bare Mo(110), intact adsorbed SiF2, coverage 0.89 per nm²
functional: r2SCAN on r2SCAN+rVV10 geometries
work function with the adsorbate: 5.01 eV